As measured, Ag (Fm-3m) has a mean surface energy of 1.14 J/m².
Q: What does r2SCAN+rVV10 give for Ag?
A: The elongation of the Wulff shape is 1, the Wulff shape flatness is 1, the area fraction of the dominant facet family in the Wulff shape is 46 %, the area-weighted mean surface energy from the Wulff construction is 1.26 J/m², the formation energy ΔEf for a 5 nm crystallite is 0.169 eV/atom and the equilibrium crystal shape (ECS) sphericity Ψ is 0.96.

Q: What does r²SCAN give for Sc₂Ir₂O₇ [Fd3̄m, cubic]?
A: The elongation of the Wulff shape is 1, the Wulff shape flatness is 1, the area-weighted mean surface energy from the Wulff construction is 1.48 J/m² and the formation energy ΔEf for a 5 nm crystallite is -2.050 eV/atom.

Task: estimate the r2SCAN+rVV10 result for Na₂Li₇Mg₃Au₆In₃Sn₃ [P3m1, trigonal].
Answer: elongation of the Wulff shape 1, Wulff shape flatness 1.44, area fraction of the dominant facet family in the Wulff shape 39 %, area-weighted mean surface energy from the Wulff construction 0.70 J/m², formation energy ΔEf for a 5 nm crystallite -0.338 eV/atom and equilibrium crystal shape (ECS) sphericity Ψ 0.89

Task: estimate the r²SCAN result for Mn₅Fe₅Si₆ [Amm2, orthorhombic].
Answer: elongation of the Wulff shape 1.02, Wulff shape flatness 1.09, area-weighted mean surface energy from the Wulff construction 1.99 J/m², formation energy ΔEf for a 5 nm crystallite -0.155 eV/atom and equilibrium crystal shape (ECS) sphericity Ψ 0.97

Task: estimate the r²SCAN result for Li₂Ni₂B [Immm, orthorhombic].
Answer: elongation of the Wulff shape 1.09, Wulff shape flatness 1.51, area fraction of the dominant facet family in the Wulff shape 30 %, area-weighted mean surface energy from the Wulff construction 1.40 J/m², formation energy ΔEf for a 5 nm crystallite -0.028 eV/atom and equilibrium crystal shape (ECS) sphericity Ψ 0.92

Task: estimate the r²SCAN result for ordered Ga₀.₅Al₁.₅O₃ [P1̄, triclinic].
Answer: elongation of the Wulff shape 1.4, Wulff shape flatness 1.33, area fraction of the dominant facet family in the Wulff shape 42 %, area-weighted mean surface energy from the Wulff construction 1.11 J/m², formation energy ΔEf for a 5 nm crystallite -2.894 eV/atom and equilibrium crystal shape (ECS) sphericity Ψ 0.82

Q: What does r2SCAN+rVV10 give for SiN₂ [Pa3̄, cubic]?
A: The elongation of the Wulff shape is 1, the Wulff shape flatness is 1, the area-weighted mean surface energy from the Wulff construction is 2.92 J/m² and the formation energy ΔEf for a 5 nm crystallite is -0.538 eV/atom.

Q: What does r²SCAN give for ZrSiO4 [I41/amd]?
A: The elongation of the Wulff shape is 1.44, the Wulff shape flatness is 1, the area fraction of the dominant facet family in the Wulff shape is 54 %, the area-weighted mean surface energy from the Wulff construction is 1.31 J/m², the formation energy ΔEf for a 5 nm crystallite is -3.301 eV/atom and the equilibrium crystal shape (ECS) sphericity Ψ is 0.89.

Q: What does r²SCAN give for CsTi₂₄Ta₆Ga₉C₁₈O₆ [P6̄2m, hexagonal]?
A: The elongation of the Wulff shape is 1, the Wulff shape flatness is 5.98, the area fraction of the dominant facet family in the Wulff shape is 77 %, the area-weighted mean surface energy from the Wulff construction is 0.60 J/m², the formation energy ΔEf for a 5 nm crystallite is -1.105 eV/atom and the equilibrium crystal shape (ECS) sphericity Ψ is 0.56.

Task: estimate the r2SCAN+rVV10 result for SrHf₄N₆ [Cmcm, orthorhombic].
Answer: elongation of the Wulff shape 1.29, Wulff shape flatness 1.09, area fraction of the dominant facet family in the Wulff shape 48 %, area-weighted mean surface energy from the Wulff construction 1.92 J/m², formation energy ΔEf for a 5 nm crystallite -1.681 eV/atom and equilibrium crystal shape (ECS) sphericity Ψ 0.86

Q: What does r2SCAN+rVV10 give for Ta₁₃W₆Pb [P4/mmm, tetragonal]?
A: The elongation of the Wulff shape is 1, the Wulff shape flatness is 1.35, the area fraction of the dominant facet family in the Wulff shape is 25 %, the area-weighted mean surface energy from the Wulff construction is 2.82 J/m², the formation energy ΔEf for a 5 nm crystallite is 0.388 eV/atom and the equilibrium crystal shape (ECS) sphericity Ψ is 0.93.

Task: estimate the r2SCAN+rVV10 result for La₅Bi₂O₁₂ [C2/m, monoclinic].
Answer: elongation of the Wulff shape 1.2, Wulff shape flatness 1.13, area fraction of the dominant facet family in the Wulff shape 23 %, area-weighted mean surface energy from the Wulff construction 0.78 J/m², formation energy ΔEf for a 5 nm crystallite -2.741 eV/atom and equilibrium crystal shape (ECS) sphericity Ψ 0.93

Task: estimate the r2SCAN+rVV10 result for Cs₂TlBiSe₃ [P2₁3, cubic].
Answer: elongation of the Wulff shape 1, Wulff shape flatness 1, area fraction of the dominant facet family in the Wulff shape 43 %, area-weighted mean surface energy from the Wulff construction 0.30 J/m², formation energy ΔEf for a 5 nm crystallite -0.838 eV/atom and equilibrium crystal shape (ECS) sphericity Ψ 0.94

Task: estimate the r2SCAN+rVV10 result for Ba₂Ca₆Rh [Fm3̄m, cubic].
Answer: elongation of the Wulff shape 1, Wulff shape flatness 1, area-weighted mean surface energy from the Wulff construction 0.47 J/m², formation energy ΔEf for a 5 nm crystallite 0.042 eV/atom and equilibrium crystal shape (ECS) sphericity Ψ 0.94

Q: What does r2SCAN+rVV10 give for K₅As₄ [C2/m, monoclinic]?
A: The elongation of the Wulff shape is 1.14, the Wulff shape flatness is 1.44, the area fraction of the dominant facet family in the Wulff shape is 23 %, the area-weighted mean surface energy from the Wulff construction is 0.38 J/m², the formation energy ΔEf for a 5 nm crystallite is -0.486 eV/atom and the equilibrium crystal shape (ECS) sphericity Ψ is 0.88.

Q: What does r2SCAN+rVV10 give for rock salt SnS [Fm3̄m, cubic]?
A: The elongation of the Wulff shape is 1, the Wulff shape flatness is 1, the area-weighted mean surface energy from the Wulff construction is 0.28 J/m² and the formation energy ΔEf for a 5 nm crystallite is -0.378 eV/atom.

Q: What does r²SCAN give for CsTa₆₈S₈ [Cmmm, orthorhombic]?
A: The elongation of the Wulff shape is 1, the Wulff shape flatness is 21.07, the area fraction of the dominant facet family in the Wulff shape is 91 %, the area-weighted mean surface energy from the Wulff construction is 0.28 J/m² and the equilibrium crystal shape (ECS) sphericity Ψ is 0.29.

Task: estimate the r²SCAN result for KZr₁₀O₂N₉ [P3̄m1, trigonal].
Answer: elongation of the Wulff shape 1

Task: estimate the r²SCAN result for Zr₉Be₈PbSi₈Bi [P3̄m1, trigonal].
Answer: elongation of the Wulff shape 1 and area fraction of the dominant facet family in the Wulff shape 94 %

Q: What does r2SCAN+rVV10 give for Ba₂Ge₂BN [P2₁/m, monoclinic]?
A: The elongation of the Wulff shape is 1.36, the Wulff shape flatness is 4.19, the area fraction of the dominant facet family in the Wulff shape is 72 %, the area-weighted mean surface energy from the Wulff construction is 0.40 J/m², the formation energy ΔEf for a 5 nm crystallite is -0.829 eV/atom and the equilibrium crystal shape (ECS) sphericity Ψ is 0.61.

Task: estimate the r²SCAN result for six-layer hexagonal BaRuO₃.
Answer: elongation of the Wulff shape 1.27, Wulff shape flatness 1, area fraction of the dominant facet family in the Wulff shape 71 %, area-weighted mean surface energy from the Wulff construction 1.08 J/m², formation energy ΔEf for a 5 nm crystallite -1.929 eV/atom and equilibrium crystal shape (ECS) sphericity Ψ 0.94

Q: What does r²SCAN give for CsHf₆Zr₃N₁₂ [C2/m, monoclinic]?
A: The elongation of the Wulff shape is 1, the Wulff shape flatness is 6.02, the area fraction of the dominant facet family in the Wulff shape is 73 % and the area-weighted mean surface energy from the Wulff construction is 0.56 J/m².

Task: estimate the r2SCAN+rVV10 result for Ta₃Mo₃N₄ [P4mm, tetragonal].
Answer: elongation of the Wulff shape 1, Wulff shape flatness 1.53, area fraction of the dominant facet family in the Wulff shape 42 %, area-weighted mean surface energy from the Wulff construction 2.41 J/m², formation energy ΔEf for a 5 nm crystallite -0.682 eV/atom and equilibrium crystal shape (ECS) sphericity Ψ 0.85

Task: estimate the r²SCAN result for Ni₃Pd [I4/mmm, tetragonal].
Answer: elongation of the Wulff shape 1, Wulff shape flatness 1.01, area-weighted mean surface energy from the Wulff construction 1.88 J/m², formation energy ΔEf for a 5 nm crystallite 0.220 eV/atom and equilibrium crystal shape (ECS) sphericity Ψ 0.92

Experimentally, V (Im-3m) has a mean surface energy of 2.5 J/m² (bcc).
Q: What does r²SCAN give for body-centered cubic V?
A: The elongation of the Wulff shape is 1, the Wulff shape flatness is 1, the area-weighted mean surface energy from the Wulff construction is 2.69 J/m², the formation energy ΔEf for a 5 nm crystallite is 0.273 eV/atom and the equilibrium crystal shape (ECS) sphericity Ψ is 0.98.

Task: estimate the r²SCAN result for Fe₇Ni₂ [P3̄m1, trigonal].
Answer: elongation of the Wulff shape 1, Wulff shape flatness 1, area-weighted mean surface energy from the Wulff construction 2.47 J/m², formation energy ΔEf for a 5 nm crystallite 0.183 eV/atom and equilibrium crystal shape (ECS) sphericity Ψ 0.97

Q: What does r2SCAN+rVV10 give for Hf10Ta2Be4HgSi8Te4 [Cmmm]?
A: The elongation of the Wulff shape is 1.04, the Wulff shape flatness is 8.35, the area fraction of the dominant facet family in the Wulff shape is 81 %, the area-weighted mean surface energy from the Wulff construction is 0.43 J/m² and the equilibrium crystal shape (ECS) sphericity Ψ is 0.48.

Q: What does r2SCAN+rVV10 give for W₂N₃ [P6₃/mmc, hexagonal]?
A: The elongation of the Wulff shape is 1, the Wulff shape flatness is 5.77, the area fraction of the dominant facet family in the Wulff shape is 73 %, the area-weighted mean surface energy from the Wulff construction is 0.63 J/m², the formation energy ΔEf for a 5 nm crystallite is -0.151 eV/atom and the equilibrium crystal shape (ECS) sphericity Ψ is 0.59.

Task: estimate the r2SCAN+U+rVV10 result for La2NiO4 [Cmce].
Answer: elongation of the Wulff shape 1.08, Wulff shape flatness 1.02, area fraction of the dominant facet family in the Wulff shape 32 %, area-weighted mean surface energy from the Wulff construction 1.30 J/m², formation energy ΔEf for a 5 nm crystallite -2.903 eV/atom and equilibrium crystal shape (ECS) sphericity Ψ 0.95

Task: estimate the r²SCAN result for V₅W₄S [Cmcm, orthorhombic].
Answer: elongation of the Wulff shape 1, Wulff shape flatness 1.27, area fraction of the dominant facet family in the Wulff shape 27 %, area-weighted mean surface energy from the Wulff construction 2.70 J/m², formation energy ΔEf for a 5 nm crystallite 0.048 eV/atom and equilibrium crystal shape (ECS) sphericity Ψ 0.93

Task: estimate the r2SCAN+rVV10 result for Cs₂NaTaTe₄ [I4̄2m, tetragonal] (remark: with most of the surface rearranged).
Answer: elongation of the Wulff shape 1.12, Wulff shape flatness 1, area fraction of the dominant facet family in the Wulff shape 52 %, area-weighted mean surface energy from the Wulff construction 0.24 J/m², formation energy ΔEf for a 5 nm crystallite -0.846 eV/atom and equilibrium crystal shape (ECS) sphericity Ψ 0.93

Task: estimate the r2SCAN+rVV10 result for Ba₇Zn₂In₄Sn₆Br₂ [R3m, rhombohedral].
Answer: elongation of the Wulff shape 1, Wulff shape flatness 5.17, area fraction of the dominant facet family in the Wulff shape 75 %, area-weighted mean surface energy from the Wulff construction 0.27 J/m² and formation energy ΔEf for a 5 nm crystallite -0.803 eV/atom